Relaxed structures from a DFT study of Ge on S's site in Zn4SeS3 (P-43m)

They can include metastable forms and reference structures, such as a clean host or a free molecule. Learned potentials proposed many of the starting structures, and made any amorphous part.

A periodic cell (GeS35Se12Zn48, charge +2), relaxed in r2SCAN:
96
Lattice="5.4591 10.9182 5.4591 5.4591 5.4591 -10.9182 -5.4591 10.9182 -5.4591" pbc="T T T"
S 2.73 10.91 -13.614
S 0.002 13.647 -13.648
Zn 1.44 14.952 -12.359
Zn 1.81 20.67 -12.127
Se -0.007 16.516 -11.143
Se 5.515 10.823 -10.853
Se -0.028 10.954 -10.907
S 2.77 13.659 -10.933
S 2.829 19.065 -10.922
Se 5.431 5.714 -10.577
Zn 3.682 9.755 -9.766
Zn 1.389 12.383 -9.56
Zn -1.409 15.036 -9.624
Zn 1.38 17.791 -9.57
Zn 4.099 14.994 -9.531
Zn 4.114 20.452 -9.505
Zn 6.872 23.231 -9.496
Ge 5.409 7.525 -8.494
S 0.039 13.759 -8.282
S 2.73 16.404 -8.262
S 2.675 10.971 -8.166
S 5.496 13.658 -8.204
S 0.017 19.109 -8.221
S 5.465 19.093 -8.198
S 2.73 21.835 -8.225
S -2.722 10.973 -8.149
Zn -1.272 12.358 -6.959
Zn 3.656 6.793 -6.92
Zn 1.347 9.52 -6.869
Zn 4.102 12.354 -6.888
Zn 1.441 15.026 -6.885
Zn 6.875 15.003 -6.856
Zn 4.026 17.793 -6.885
Zn 1.405 20.446 -6.877
Zn 6.775 20.472 -6.885
Zn 4.029 23.24 -6.879
Zn 9.531 17.809 -6.819
Se 5.471 10.842 -5.561
S -2.522 13.742 -5.562
S 2.656 8.197 -5.452
Se 0.02 10.944 -5.473
S 2.738 13.645 -5.502
S 8.195 13.649 -5.471
Se 5.399 16.36 -5.506
Se 0.094 16.456 -5.459
S 2.74 19.145 -5.467
S 8.075 19.08 -5.481
S -2.721 8.214 -5.411
Zn 1.383 6.803 -4.057
Zn -1.26 9.44 -4.066
Zn 4.075 9.483 -4.085
Zn 1.455 12.309 -4.075
Zn 6.849 12.292 -4.098
Zn -1.237 15.026 -4.077
Zn 4.03 14.972 -4.072
Zn 6.725 17.747 -4.07
Zn -3.43 12.401 -4.014
Zn 9.459 14.941 -4.008
Zn 1.447 17.853 -4.01
Zn 4.042 20.465 -4.049
S 2.754 10.88 -2.757
S 5.393 13.571 -2.786
S 7.965 16.249 -2.77
S -2.602 16.434 -2.778
S 0.007 2.725 -2.706
S 2.772 5.466 -2.747
S 0.066 8.123 -2.679
S -2.51 10.824 -2.676
S 0.078 13.656 -2.736
S 2.736 16.386 -2.724
S 5.416 19.118 -2.722
S 0.068 19.225 -2.643
Zn 1.448 4.039 -1.452
Zn -1.376 6.821 -1.38
Zn 4.104 6.869 -1.402
Zn 1.462 9.496 -1.389
Zn -1.235 12.305 -1.378
Zn 4.047 12.271 -1.394
Zn 6.707 14.865 -1.389
Zn 1.447 14.978 -1.378
Zn -1.31 17.847 -1.382
Zn 4.032 17.776 -1.385
Zn 1.47 20.539 -1.29
S 2.786 8.178 0.021
Se 0.102 10.9 0.033
Se 5.484 10.922 -0.002
S 2.755 13.632 0.006
S 8.167 13.656 -0.017
Se 0.037 16.386 -0.001
Se 5.416 16.355 0.012
Zn 1.431 6.882 1.404
Zn 4.101 9.541 1.415
Zn 1.46 12.32 1.432
Zn 6.863 12.327 1.408
Zn 4.038 14.961 1.422
S 2.789 10.929 2.78

A periodic cell (GeS35Se12Zn48, charge +2), relaxed in r2SCAN:
96
Lattice="5.4591 10.9182 5.4591 5.4591 5.4591 -10.9182 -5.4591 10.9182 -5.4591" pbc="T T T"
S 2.733 10.921 -13.608
S -0.006 13.653 -13.647
Zn 1.433 14.952 -12.355
Zn 1.792 20.685 -12.096
Se -0.014 16.507 -11.127
Se -0.029 10.957 -10.9
S 2.766 13.663 -10.929
S 2.813 19.068 -10.909
Se 5.51 10.828 -10.848
Se 5.424 5.707 -10.566
Zn 3.673 9.767 -9.765
Zn 1.382 12.391 -9.553
Zn -1.413 15.04 -9.621
Zn 1.366 17.784 -9.557
Zn 6.872 12.34 -9.492
Zn 4.077 15.005 -9.516
Zn 6.921 17.783 -9.453
Zn 4.103 20.448 -9.492
Zn 6.871 23.236 -9.492
Ge 5.399 7.503 -8.562
S 0.029 13.763 -8.273
S -2.723 10.967 -8.153
S 2.668 10.975 -8.162
S 5.478 13.664 -8.193
S 2.713 16.404 -8.241
S 5.459 19.099 -8.183
S 2.72 21.833 -8.209
S 8.248 16.382 -8.127
Zn -1.268 12.346 -6.962
Zn 3.675 6.787 -6.924
Zn 1.338 9.524 -6.866
Zn 4.083 12.363 -6.876
Zn 1.427 15.018 -6.868
Zn 4.022 17.79 -6.877
Zn 1.392 20.434 -6.876
Zn 6.774 20.487 -6.883
Zn 4.033 23.239 -6.875
Zn 6.871 14.995 -6.849
Zn 9.525 17.807 -6.811
S -2.511 13.737 -5.569
S 2.659 8.199 -5.463
Se 0.015 10.945 -5.463
Se 5.449 10.852 -5.539
S 2.726 13.644 -5.485
S 8.183 13.641 -5.458
Se 5.397 16.355 -5.504
S 2.731 19.137 -5.463
S 8.068 19.087 -5.477
S -2.715 8.213 -5.406
Se 0.088 16.454 -5.448
Zn 1.389 6.809 -4.053
Zn -1.259 9.44 -4.061
Zn 4.056 9.485 -4.071
Zn 1.436 12.313 -4.058
Zn 6.834 12.288 -4.082
Zn -1.249 15.028 -4.068
Zn 4.031 14.971 -4.067
Zn 6.723 17.747 -4.068
Zn 4.034 20.452 -4.059
Zn -3.405 12.412 -4
Zn 9.444 14.938 -4.003
Zn 1.44 17.849 -4.003
S 5.459 8.183 -2.752
S 5.386 13.571 -2.774
S 7.958 16.245 -2.761
S -2.615 16.435 -2.761
S 0.006 2.715 -2.701
S 2.772 5.469 -2.745
S 0.066 8.127 -2.676
S -2.511 10.818 -2.664
S 2.739 10.885 -2.749
S 0.062 13.655 -2.719
S 2.734 16.386 -2.72
S 5.413 19.116 -2.722
S 0.063 19.216 -2.629
Zn 1.443 4.031 -1.446
Zn -1.37 6.837 -1.371
Zn 4.087 6.864 -1.381
Zn 1.449 9.499 -1.375
Zn -1.245 12.298 -1.352
Zn 4.032 12.274 -1.384
Zn 6.702 14.864 -1.378
Zn 1.444 14.978 -1.369
Zn -1.317 17.84 -1.359
Zn 4.034 17.773 -1.383
Zn 1.492 20.517 -1.305
S 2.769 8.177 0.038
Se 5.472 10.915 0.003
S 2.75 13.636 0.027
S 8.165 13.656 -0.018
Se 0.03 16.381 0.016
Se 5.419 16.365 0.021
Se 0.097 10.901 0.058
Zn 4.097 9.529 1.426
Zn 6.863 12.32 1.4
Zn 4.045 14.971 1.436

A periodic cell (GeS17Se6Zn24, charge +4), relaxed in r2SCAN:
48
Lattice="-5.4591 -5.4591 5.4591 -5.4591 5.4591 5.4591 -5.4591 0 -10.9182" pbc="T T T"
Zn -7.222 0.924 -6.582
S -8.133 -2.69 -5.499
Se -10.851 -0.009 -5.513
Se -5.384 0.009 -5.506
S -8.172 2.786 -5.539
Zn -9.146 -4.373 -4.406
Zn -6.729 -1.435 -4.091
Zn -9.614 1.3 -3.952
S -8.074 0.03 -2.832
S -2.714 -0.03 -2.792
S -10.883 2.774 -2.795
S -13.556 -0.139 -2.623
Ge -11.995 -1.738 -1.711
Zn -12.263 1.557 -1.467
Zn -4.018 -1.391 -1.448
Zn -6.759 1.417 -1.424
Zn -9.492 4.037 -1.431
Zn -8.935 -1.051 -1.083
Se -10.935 -0.074 -0.105
S -8.173 2.691 -0.082
S -8.085 -2.786 0.001
Se -5.442 -0.044 -0.049
Zn -4.114 1.397 1.34
Zn -6.885 4.047 1.338
Zn -9.461 -4.063 1.382
Zn -6.782 -1.407 1.407
Zn -12.271 -1.441 1.537
Zn -9.342 1.509 1.491
S -2.803 -0.06 2.641
S -5.498 2.7 2.647
S -10.855 -2.766 2.68
S -5.454 -2.783 2.724
S -13.602 -0.012 2.733
S -8.157 -0.037 2.691
S -10.872 2.695 2.699
Zn -6.882 -4.099 3.973
Zn -4.075 -1.483 3.987
Zn -9.519 -1.408 3.978
Zn -12.226 1.375 4.032
Zn -6.839 1.386 3.992
Zn -4.32 4.031 4.04
S -8.232 -2.796 5.368
Se -10.885 -0.064 5.426
S -8.141 2.71 5.401
Se -5.51 -5.409 5.479
Zn -7.253 -1.063 6.344
Zn -9.702 1.597 6.607
Zn -6.876 4.035 6.819

A periodic cell (GeS35Se12Zn48, charge +4), relaxed in r2SCAN:
96
Lattice="5.4591 10.9182 5.4591 5.4591 5.4591 -10.9182 -5.4591 10.9182 -5.4591" pbc="T T T"
S 2.725 10.925 -13.635
S 2.762 16.368 -13.598
Zn 4.039 12.327 -12.335
Zn 1.385 14.962 -12.346
Zn 1.935 20.809 -11.931
S 2.749 13.683 -10.915
Se 0.034 16.38 -10.886
Se 5.469 16.388 -10.889
Se 5.45 21.848 -10.893
S 2.773 19.064 -10.847
Zn 3.644 9.864 -9.988
Zn 1.154 12.584 -9.731
Zn 6.846 12.376 -9.477
Zn -1.428 14.966 -9.504
Zn 4.053 15.035 -9.499
Zn 6.875 17.778 -9.497
Zn 4.115 20.45 -9.458
Zn 6.852 23.239 -9.5
Zn 1.383 17.797 -9.438
S -2.756 10.941 -8.166
S 5.458 13.697 -8.181
S 2.718 16.393 -8.169
S 8.191 16.382 -8.167
S 5.447 19.081 -8.177
S 2.714 21.82 -8.171
S 5.444 24.548 -8.159
S -0.018 13.688 -8.143
S -0.004 19.094 -8.117
S 2.798 10.811 -8.046
Ge 4.356 9.218 -7.112
Zn -1.416 12.322 -6.879
Zn 6.808 20.44 -6.927
Zn 1.135 9.502 -6.842
Zn 4.069 12.533 -6.822
Zn 1.406 15.022 -6.832
Zn 6.861 15.024 -6.841
Zn 4.04 17.793 -6.832
Zn 1.387 20.452 -6.799
Zn 4.04 23.225 -6.832
Zn 3.643 6.371 -6.516
S 2.742 8.262 -5.5
Se 5.398 10.87 -5.475
S -2.705 13.697 -5.453
S 8.182 13.653 -5.468
Se 5.428 16.372 -5.457
S 8.101 19.06 -5.501
S 2.716 2.732 -5.45
S -2.765 8.209 -5.434
Se -0.044 10.956 -5.411
S 2.697 13.672 -5.419
Se 0.011 16.384 -5.425
Se 10.851 16.404 -5.425
S 2.712 19.111 -5.447
Se 5.45 21.806 -5.441
Zn -3.708 11.998 -4.37
Zn 6.759 17.79 -4.057
Zn -1.405 9.475 -4.045
Zn 1.392 12.331 -4.026
Zn 9.527 14.932 -4.029
Zn -1.34 14.969 -4.028
Zn 4.039 15.018 -4.034
Zn 1.408 17.786 -4.032
Zn 3.982 20.453 -4.049
Zn 1.224 6.689 -3.873
Zn 7.001 12.471 -3.898
Zn 4.048 9.513 -3.827
S 8.082 16.32 -2.778
S -0.014 2.756 -2.734
S 2.749 5.459 -2.693
S 0.003 8.206 -2.696
S 2.695 10.934 -2.686
S 5.398 13.614 -2.736
S 0.013 13.654 -2.697
S -2.675 16.441 -2.749
S 2.706 16.374 -2.702
S 0.016 19.144 -2.728
S 5.37 19.091 -2.735
Zn 1.38 4.035 -1.413
Zn -1.341 12.322 -1.384
Zn 6.783 14.899 -1.388
Zn 1.396 14.992 -1.36
Zn -1.319 17.842 -1.387
Zn 3.977 17.778 -1.371
Zn 1.369 20.459 -1.385
Zn 4.054 6.852 -1.317
Zn 1.4 9.518 -1.339
Zn 4.03 12.319 -1.338
Se 0.031 5.491 0.014
S 2.725 8.195 0.04
Se 5.45 10.935 0.019
S 2.712 13.66 0.022
Se 5.438 16.384 -0.022
Zn 4.063 9.543 1.421
Zn 6.842 12.328 1.414
Zn 4.032 14.984 1.396
Zn 4.061 12.339 4.013

A periodic cell (GeS17Se6Zn24, charge +4), relaxed in r2SCAN with forces of up to 0.12 eV/Å left:
48
Lattice="-5.4591 -5.4591 5.4591 -5.4591 5.4591 5.4591 -5.4591 0 -10.9182" pbc="T T T"
Zn -7.447 1.054 -6.572
S -8.155 -2.662 -5.578
Se -5.444 0.075 -5.58
S -8.326 2.799 -5.495
Zn -9.187 -4.368 -4.573
Zn -9.643 1.429 -4.099
Zn -6.957 -1.5 -4.007
Zn -4.083 1.402 -3.926
S -8.151 0.098 -2.861
S -5.426 -2.66 -2.811
S -2.746 0.005 -2.755
S -10.975 2.762 -2.807
Ge -9.858 -3.79 -1.788
Zn -12.321 1.419 -1.541
Zn -9.534 3.897 -1.468
Zn -4.046 -1.37 -1.412
Zn -6.847 1.476 -1.439
Zn -9.113 -0.892 -1.1
S -8.309 -2.855 -0.206
Se -10.984 0.042 -0.055
Se -5.527 -0.002 -0.085
Se -0.096 0.02 -0.043
S -8.204 2.732 -0.043
Zn -12.238 -1.538 1.231
Zn -1.468 -1.401 1.35
Zn -9.533 1.434 1.352
Zn -4.181 1.427 1.352
Zn -6.905 4.082 1.363
Zn -6.7 -1.167 1.596
S -2.867 -0.045 2.638
S -5.539 -2.763 2.689
S -10.942 -2.683 2.688
S -13.67 0.044 2.72
S -8.257 0.039 2.703
S -5.548 2.726 2.67
Zn -4.21 4.082 3.939
Zn -6.931 -4.023 4.024
Zn -9.557 -1.367 4.015
Zn -4.185 -1.446 3.985
Zn -12.098 1.406 3.975
Zn -6.905 1.439 4.039
S -8.29 -2.756 5.403
Se -10.933 -0.01 5.443
Se -5.497 -0.021 5.426
S -8.23 2.742 5.427
Zn -7.293 -1.076 6.505
Zn -9.577 1.455 6.798
S -8.286 0.048 8.18

A periodic cell (GeS35Se12Zn48, charge +4), relaxed in r2SCAN:
96
Lattice="5.4591 10.9182 5.4591 5.4591 5.4591 -10.9182 -5.4591 10.9182 -5.4591" pbc="T T T"
S 2.699 16.406 -13.583
Ge 1.076 18.019 -12.644
Zn 1.386 14.736 -12.339
S 2.634 18.958 -11.071
Se 0.042 16.388 -10.968
S 2.754 13.606 -10.913
Zn 3.677 9.835 -9.843
Zn 1.353 12.316 -9.547
Zn 4.075 14.955 -9.531
Zn -1.568 14.827 -9.381
Zn 1.388 17.745 -9.317
Zn 4.294 20.663 -9.25
S -2.73 10.931 -8.203
S 2.685 10.946 -8.156
S 0.029 13.685 -8.213
S 5.481 13.663 -8.191
S 2.771 16.35 -8.189
S -0.001 19.109 -8.159
S 5.466 19.054 -8.187
S 2.674 21.84 -8.189
S 8.184 21.805 -8.19
S 5.433 24.491 -8.22
Zn 1.336 9.517 -6.873
Zn -1.353 12.305 -6.941
Zn 4.086 12.359 -6.892
Zn 6.87 15.012 -6.858
Zn 6.837 20.417 -6.88
Zn 1.438 14.98 -6.834
Zn 4.054 17.773 -6.822
Zn 1.4 20.43 -6.804
Zn 4.02 23.208 -6.838
Zn 3.515 6.472 -6.517
Zn 7.287 10.007 -6.538
Se 5.427 10.906 -5.467
S 2.744 13.624 -5.478
S 8.181 13.643 -5.476
S -2.645 13.695 -5.523
Se 0.041 16.387 -5.475
Se 5.442 16.36 -5.464
Se 10.867 16.365 -5.472
S 2.733 19.102 -5.456
S 8.154 19.059 -5.485
Se 5.443 21.818 -5.475
S 2.675 8.219 -5.417
Se -0.013 10.943 -5.448
Zn -3.666 11.979 -4.542
Zn -1.242 9.304 -4.231
Zn 1.461 12.298 -4.072
Zn 6.832 12.363 -4.066
Zn 9.518 14.913 -4.056
Zn -1.301 14.98 -4.084
Zn 4.037 14.972 -4.071
Zn 1.418 17.777 -4.054
Zn 6.77 17.792 -4.074
Zn 4.04 20.431 -4.067
Zn 1.334 6.831 -4.03
Zn 4.077 9.494 -4.013
S 0.071 13.662 -2.768
S 8.112 16.315 -2.797
S -2.639 16.435 -2.807
S 0.016 19.128 -2.763
S 2.729 5.476 -2.728
S -0.006 8.175 -2.687
S 2.738 10.896 -2.742
S 5.411 13.621 -2.749
S 2.729 16.372 -2.74
S 5.433 19.113 -2.725
Zn 1.391 20.444 -1.453
Zn 1.388 4.043 -1.442
Zn -1.393 6.8 -1.408
Zn 4.075 6.847 -1.366
Zn 1.444 9.516 -1.4
Zn -1.152 12.302 -1.44
Zn 4.05 12.289 -1.4
Zn 6.757 14.931 -1.424
Zn 1.464 14.968 -1.399
Zn 4.039 17.761 -1.426
Zn -1.355 17.859 -1.419
Se -0.015 16.352 -0.051
Se 0.043 5.427 0.019
S 2.737 8.176 -0.011
Se 0.037 10.887 0.02
Se 5.449 10.915 -0.005
S 2.746 13.636 -0.007
S 8.158 13.654 -0.027
Se 5.439 16.381 -0.014
S 2.686 19.093 -0.024
Zn 1.391 6.914 1.391
Zn 4.05 9.519 1.381
Zn 1.447 12.315 1.388
Zn 6.833 12.293 1.384
Zn 4.055 14.965 1.382
Zn 1.414 17.717 1.376
S 2.74 10.916 2.724
S 5.469 13.655 2.708
Zn 4.063 12.34 3.99

A periodic cell (GeS17Se6Zn24, charge +4), relaxed in r2SCAN:
48
Lattice="-5.4591 -5.4591 5.4591 -5.4591 5.4591 5.4591 -5.4591 0 -10.9182" pbc="T T T"
S -8.197 -0.039 -8.148
Zn -9.494 -1.497 -6.873
Zn -9.491 3.987 -6.874
Zn -7.176 1.061 -6.46
S -8.058 -2.702 -5.468
Se -5.346 -0.009 -5.496
S -8.264 2.705 -5.383
Se -10.92 -5.315 -5.336
Se -10.971 -0.265 -5.306
Ge -11.549 -2.966 -4.181
Zn -6.684 -1.418 -4.023
Zn -9.559 1.3 -3.968
Zn -12.3 4.017 -3.977
S -2.683 -0.094 -2.762
S -8.082 -0.027 -2.776
S -5.363 2.619 -2.761
S -10.858 2.725 -2.736
S -13.74 0.105 -2.594
Zn -3.984 -1.457 -1.385
Zn -12.172 1.408 -1.414
Zn -6.786 1.38 -1.397
Zn -9.444 3.989 -1.401
Zn -9.085 -1.154 -1.112
S -8.063 -2.816 -0.001
Se -10.88 -0.087 -0.029
Se -5.384 -0.031 -0.027
S -8.125 2.675 -0.021
Zn -14.307 0.985 1.096
Zn -6.807 -1.384 1.349
Zn -9.41 -4.108 1.383
Zn -12.198 -1.542 1.4
Zn -9.473 1.384 1.366
Zn -6.82 3.977 1.378
Zn -4.156 1.311 1.507
S -5.479 -2.686 2.732
S -8.108 -0.005 2.696
S -10.817 2.682 2.736
S -13.455 -0.128 2.798
S -5.453 2.698 2.808
Zn -6.801 -4.158 3.832
Zn -9.629 -1.277 3.796
Zn -6.83 1.349 4.092
Zn -12.154 1.368 4.065
S -8.115 -2.855 5.545
Se -10.776 -0.073 5.514
S -8.103 2.703 5.505
Zn -7.823 -0.67 6.286
Zn -9.554 1.53 6.891

A periodic cell (GeS17Se6Zn24, charge +1, atomic moments summing to 0.6 μB), relaxed in r2SCAN:
48
Lattice="-5.4591 -5.4591 5.4591 -5.4591 5.4591 5.4591 -5.4591 0 -10.9182" pbc="T T T"
Zn -6.89 -1.373 -9.472
Zn -9.568 -1.451 -6.805
Zn -7.086 1.391 -6.823
Se -5.429 0.074 -5.552
S -8.046 -2.708 -5.534
S -8.288 2.752 -5.42
Se -10.935 -5.277 -5.261
Zn -6.741 -1.385 -4.124
Zn -9.577 1.38 -4.054
Zn -9.155 -3.983 -4.003
Ge -11.013 -2.892 -2.9
S -8.096 0.024 -2.823
S -2.715 -0.013 -2.717
S -10.9 2.753 -2.746
Zn -12.259 1.386 -1.478
Zn -4.049 -1.409 -1.402
Zn -6.825 1.424 -1.411
Zn -9.486 4.074 -1.432
Zn -15.054 -1.313 -1.315
Zn -9.135 -1.289 -1.295
Se -10.885 -0.12 -0.132
S -8.085 -2.794 0.022
Se -5.471 -0.011 -0.007
S -8.184 2.724 -0.027
Zn -9.501 1.359 1.34
Zn -9.49 -4.089 1.4
Zn -12.266 -1.48 1.359
Zn -6.828 -1.392 1.441
Zn -4.13 1.411 1.432
Zn -6.866 4.044 1.405
S -10.88 -2.756 2.697
S -13.5 -0.066 2.725
S -8.19 0.001 2.718
S -10.871 2.71 2.681
S -5.487 -2.747 2.767
S -2.844 -0.04 2.753
S -5.481 2.763 2.799
Zn -9.547 -1.381 4.02
Zn -12.218 1.374 4.044
Zn -6.894 -4.052 4.087
Zn -6.878 1.393 4.085
S -8.298 -2.753 5.428
Se -5.52 -0.061 5.517
Se -10.893 -0.019 5.486
S -8.181 2.749 5.482
Zn -7.117 -1.367 6.838
Zn -9.546 1.449 6.859
S -8.277 0.048 8.235

A periodic cell (GeS35Se12Zn48, charge +1, atomic moments summing to 0.6 μB), relaxed in r2SCAN:
96
Lattice="5.4591 10.9182 5.4591 5.4591 5.4591 -10.9182 -5.4591 10.9182 -5.4591" pbc="T T T"
Zn 1.716 20.375 -12.39
Zn 4.038 12.293 -12.298
Zn 1.374 14.97 -12.32
Se -0.04 16.41 -10.966
Se 5.428 10.877 -10.879
S 2.71 13.652 -10.925
S 2.816 19.06 -10.882
Se 5.471 5.64 -10.725
Zn 3.827 9.571 -9.554
Zn 1.327 12.364 -9.553
Zn -1.433 14.987 -9.541
Zn 4.049 14.967 -9.529
Zn 1.379 17.769 -9.538
Zn 6.879 17.774 -9.497
Zn 4.092 20.458 -9.503
Zn 6.858 23.251 -9.502
Ge 5.338 8.191 -8.208
S -2.75 10.96 -8.163
S 2.62 10.975 -8.188
S 5.454 13.637 -8.199
S -0.013 13.703 -8.201
S 2.723 16.38 -8.218
S 5.45 19.1 -8.196
S 2.703 21.831 -8.219
S 8.172 21.837 -8.184
S 5.433 24.576 -8.191
S 8.212 16.385 -8.149
Zn 1.336 9.527 -6.862
Zn -1.359 12.335 -6.885
Zn 4.05 12.303 -6.893
Zn 1.426 14.991 -6.866
Zn 6.842 14.977 -6.87
Zn 4.033 17.783 -6.874
Zn 1.385 20.432 -6.875
Zn 6.792 20.47 -6.884
Zn 4.013 23.25 -6.877
Zn 3.82 6.777 -6.822
Zn 9.507 17.811 -6.822
Se 5.48 10.75 -5.647
S 2.737 13.622 -5.479
S -2.654 13.704 -5.484
S 8.186 13.655 -5.474
Se 0.065 16.419 -5.458
Se 5.417 16.364 -5.486
S 2.718 19.125 -5.467
S 8.081 19.11 -5.496
Se 5.401 21.858 -5.468
S -2.737 8.218 -5.43
S 2.641 8.193 -5.438
Se -0.013 10.936 -5.442
Zn 6.849 12.245 -4.154
Zn 4.071 9.483 -4.093
Zn 1.419 12.312 -4.053
Zn -1.308 15.008 -4.083
Zn 4.039 14.967 -4.075
Zn 6.772 17.781 -4.077
Zn 4.011 20.458 -4.055
Zn 1.361 6.807 -4.044
Zn -1.336 9.478 -4.042
Zn -3.728 12.347 -3.987
Zn 9.491 14.988 -4.042
Zn 1.414 17.836 -4.017
S 2.75 10.885 -2.763
S 5.43 13.569 -2.808
S 8.064 16.326 -2.757
S -2.633 16.433 -2.775
S 2.719 5.453 -2.717
S 0.014 8.15 -2.69
S 5.455 8.178 -2.746
S -2.631 10.866 -2.659
S 0.029 13.647 -2.722
S 2.729 16.382 -2.732
S 5.41 19.121 -2.732
S 0.037 19.196 -2.67
Zn 1.374 4.053 -1.403
Zn 4.072 6.844 -1.394
Zn 1.445 9.491 -1.396
Zn -1.298 12.286 -1.353
Zn 4.042 12.299 -1.417
Zn 6.768 14.908 -1.42
Zn 1.414 14.993 -1.389
Zn -1.349 17.825 -1.392
Zn 4.027 17.785 -1.394
Zn 1.413 20.531 -1.308
S 2.759 8.172 0.019
Se 0.062 10.872 0.031
Se 5.452 10.917 -0.013
S 2.726 13.634 -0.007
S 8.148 13.653 -0.011
Se 0.013 16.394 0.005
Se 5.421 16.358 -0.014
Zn 1.384 6.857 1.384
Zn 4.066 9.538 1.414
Zn 6.827 12.322 1.396
Zn 4.033 14.967 1.4
S 5.44 13.649 2.74

A periodic cell (GeS35Se12Zn48, charge +3, atomic moments summing to 0.6 μB), relaxed in r2SCAN:
96
Lattice="5.4591 10.9182 5.4591 5.4591 5.4591 -10.9182 -5.4591 10.9182 -5.4591" pbc="T T T"
Se -0.042 16.344 -16.228
Zn 1.375 14.956 -12.331
Zn 1.78 20.753 -12.018
Se 0.008 16.397 -10.955
Se 0.007 10.909 -10.856
S 2.746 13.678 -10.933
S 2.77 19.063 -10.915
S 3.04 7.979 -10.535
Zn 3.691 10.067 -9.837
Zn 1.379 12.422 -9.53
Zn 6.881 12.384 -9.487
Zn -1.412 14.994 -9.54
Zn 4.07 15.011 -9.518
Zn 1.382 17.78 -9.504
Zn 4.07 20.426 -9.506
Ge 4.85 7.395 -9.107
S -2.713 10.928 -8.157
S 0.016 13.716 -8.211
S 5.467 13.678 -8.19
S 2.732 16.393 -8.205
S 8.195 16.379 -8.163
S -0.003 19.089 -8.19
S 5.458 19.068 -8.193
S 2.722 21.816 -8.197
S 5.463 24.501 -8.157
S 2.646 11.01 -8.124
Zn 6.579 20.718 -7.151
Zn -1.293 12.321 -6.916
Zn 4.076 12.391 -6.862
Zn 1.429 15.006 -6.856
Zn 1.38 20.427 -6.869
Zn 3.822 6.619 -6.79
Zn 1.36 9.486 -6.836
Zn 6.86 14.981 -6.841
Zn 4.022 17.772 -6.839
Zn 4.022 23.195 -6.833
S 2.73 8.165 -5.497
Se 5.419 10.884 -5.506
S 8.16 13.596 -5.474
S -2.612 13.721 -5.549
S 2.738 13.666 -5.46
Se 0.037 16.404 -5.459
Se 5.451 16.384 -5.472
S 2.717 19.115 -5.459
S -2.699 8.181 -5.421
Se 0.022 10.934 -5.45
S 2.729 24.52 -5.417
Zn -3.599 12.152 -4.326
Zn 1.395 6.835 -4.068
Zn -1.334 9.505 -4.056
Zn 4.067 9.465 -4.059
Zn 1.446 12.316 -4.057
Zn 6.818 12.28 -4.052
Zn -1.289 14.986 -4.054
Zn 4.053 14.99 -4.056
Zn 9.424 14.794 -3.966
Zn 1.413 17.788 -4.042
Zn 4.028 20.4 -4.049
Zn 6.747 17.668 -3.929
S 2.741 10.88 -2.756
S -2.668 16.399 -2.776
S 0.004 2.718 -2.724
S -2.69 5.477 -2.729
S 2.738 5.468 -2.735
S 0.041 8.196 -2.736
S -2.68 10.9 -2.702
S 0.044 13.641 -2.729
S 5.402 13.59 -2.747
S 8.032 16.165 -2.688
S 2.728 16.381 -2.723
S 0.014 19.147 -2.699
S 5.431 19.1 -2.702
Zn 1.406 4.054 -1.453
Zn -1.373 6.927 -1.415
Zn 4.07 6.851 -1.385
Zn 1.435 9.52 -1.391
Zn -1.315 12.314 -1.403
Zn 4.043 12.264 -1.403
Zn 1.428 14.975 -1.391
Zn 4.054 17.733 -1.382
Zn -1.352 17.795 -1.396
Zn 1.527 20.348 -1.441
Zn 6.733 14.809 -1.304
Se 0.067 5.512 -0.024
S 2.751 8.191 0.011
Se 0.034 10.911 0.005
Se 5.457 10.904 0.001
S 2.739 13.627 -0.008
Se 5.442 16.347 0.027
Se 0.002 16.359 0.002
Zn 4.063 9.529 1.396
Zn 1.434 12.313 1.384
Zn 6.847 12.273 1.405
Zn 4.039 14.942 1.39
Zn 1.397 17.77 1.375
Zn 4.136 12.256 3.98

A periodic cell (GeS17Se6Zn24, charge +3, atomic moments summing to 0.5 μB), relaxed in r2SCAN with forces of up to 0.17 eV/Å left:
48
Lattice="-5.4591 -5.4591 5.4591 -5.4591 5.4591 5.4591 -5.4591 0 -10.9182" pbc="T T T"
Zn -7.271 1.083 -6.639
Se -5.4 0.072 -5.601
S -8.124 -2.731 -5.495
S -8.332 2.697 -5.47
Se -10.958 -0.148 -5.347
Zn -9.173 -4.395 -4.392
Zn -6.732 -1.401 -4.147
Zn -9.607 1.36 -4.027
S -8.041 0.06 -2.866
S -2.745 -0.061 -2.762
S -10.949 2.71 -2.753
Ge -11.167 -1.998 -2.152
Zn -12.381 1.414 -1.532
Zn -9.52 4.019 -1.482
Zn -4.048 -1.452 -1.43
Zn -6.759 1.423 -1.43
Zn -8.844 -1.212 -1.22
Se -10.984 -0.297 -0.336
S -8.201 2.683 -0.093
S -8.038 -2.85 0.03
Se -5.473 -0.068 -0.05
Se -0.1 0.02 0.051
Zn -9.484 -4.094 1.398
Zn -12.335 -1.556 1.373
Zn -6.796 -1.423 1.428
Zn -4.173 1.35 1.391
Zn -6.895 4.009 1.369
Zn -9.334 1.461 1.46
S -10.889 2.668 2.632
S -10.877 -2.753 2.654
S -13.566 -0.077 2.682
S -8.192 -0.071 2.705
S -2.857 -0.095 2.695
S -5.546 2.648 2.733
S -5.5 -2.783 2.751
Zn -6.918 -4.095 4.014
Zn -9.56 -1.427 4.014
Zn -12.221 1.329 3.996
Zn -4.139 -1.503 4.066
Zn -6.903 1.324 4.09
Zn -4.255 4.024 4.056
S -8.301 -2.827 5.416
Se -10.928 -0.077 5.44
S -8.214 2.675 5.448
Zn -7.339 -1.228 6.64
Zn -9.63 1.428 6.791
Zn -6.921 3.996 6.855
S -8.385 0.015 8.214
